Calculated properties

## bismuth mercury selenide Bi4HgSe7 (C2/m)
HSE06 with spin-orbit coupling results
excess of the least direct gap over the band gap by HSE06 with spin-orbit coupling: 0.02 eV
narrowing of HSE06's band gap by spin-orbit coupling: 0.67 eV

## KAlPo2 (I4/mcm)
r2SCAN+rVV10 results
lowest optical vibration at Γ: 46 cm⁻¹
highest vibration at Γ, with the longitudinal shift: 310 cm⁻¹

## ordered Hf0.5Ti1.5As (I4mm)
DFT-PBEsol results
phonon-limited resistivity at 300 K: 20 μΩ cm

## CdZnOF2 (C2)
hybrid DFT (HSE06) results
calculated band gap: 2.2 eV

## scandium zirconium phosphide ScZrP2 (P4/mmm)
DFT (r2SCAN) results
density: 4.43 g/cm³
cohesive energy: 5.75 eV/atom
states at Fermi level: 0.333 per eV per atom

## cesium palladium tin sulfide CsPd5SnS2 (P4/mmm)
r2SCAN+rVV10 results
density: 8.04 g/cm³
energy above competing phases: 23 meV/atom
cohesive energy: 4.29 eV/atom
states at Fermi level: 0.43 per eV per atom

## scandium oxyiodide (ScOI) (Pmmn)
a fit to the RPA's screening (on r2SCAN's bands) results
inverse range of the screening: 1.26 Å⁻¹

## cadmium diarsenide (CdAs2) (I4122)
r2SCAN+rVV10 results
magnetic moment: 0.0 μB per atom

## calcium magnesium antimonide CaMg2Sb2 (P-3m1)
DFT (r2SCAN) results
density-of-states mass of the electrons: 1.09 mₑ
electron mass in the lightest direction: 0.24 mₑ
electron mass in the heaviest direction: 1.25 mₑ
electrons' distance to the next band at their edge: 1.70 eV
density-of-states mass of the holes: 0.41 mₑ
hole mass in the lightest direction: 0.15 mₑ

## Al5Si5C5N4 (P3m1)
DFT (r2SCAN) results
density: 3.13 g/cm³
energy above competing phases: 89 meV/atom
cohesive energy: 5.94 eV/atom
states at Fermi level: 0.06 per eV per atom

## Ho2AlSn2 intermetallic (P4/mbm)
a learned potential, Reuss's bound at 300 K, on a structure that the potential relaxed and DFT didn't results
Reuss bulk modulus at 300 K by a learned potential: 64.3 GPa

## Ca3Al2Ge4O14 (P321)
DFT (r2SCAN) results
remark: without LO-TO splitting
highest zone-center phonon: 909 cm⁻¹